Task: estimate the r2SCAN meta-GGA result for an In atom (bonded to 6 O; 2.85 Å from the defect) at interstitial H (charge -1; as a hydroxyl; nearest metals Ga at 2.3 Å, Ga at 2.5 Å, In at 2.7 Å, In at 2.9 Å and Ga at 2.9 Å) in amorphous InGaZnO4 generated with a cooling rate of 3 K/ps (remark: not checked against measurements; a learned potential made the glass; it may ionize in a larger cell; metals trap two of the electrons, and in HSE06 such forms are almost never as stable as charge +1; includes a lasting rearrangement of the glass; without the cell's charged background, about 0.2 eV higher per unit of positive charge; with the core hole its sign may differ).
Answer: initial-state contribution to the In 1s binding energy shift from the average over In atoms in the defect-free film 0.04 eV and initial-state In 1s core-level binding energy shift relative to the same atom in the defect-free structure 0.10 eV